First-principles data

InGaAl2N4 [R-3m], at 20 GPa; r2SCAN; lowest optical phonon at the zone centre (negative if imaginary) 119.0 cm⁻¹; mean lattice thermal conductivity at 300 K 24.11 W/(m K); lattice thermal conductivity across the c axis at 300 K 27.03 W/(m K); lattice thermal conductivity along the c axis at 300 K 18.27 W/(m K); mean lattice thermal conductivity at 300 K with a single isotope of each element 24.32 W/(m K)
Hf2SSeTe2 [Imm2]; PBEsol; lowest optical phonon at the zone centre (negative if imaginary) 54.59 cm⁻¹
Ac4N2O3 [C2/m]; PBEsol; lowest optical phonon at the zone centre (negative if imaginary) 50.35 cm⁻¹
Ga6P2AsSb3 [P3m1], +2.4% uniaxial strain along [0001]; r2SCAN; lowest optical phonon at the zone centre (negative if imaginary) 34.90 cm⁻¹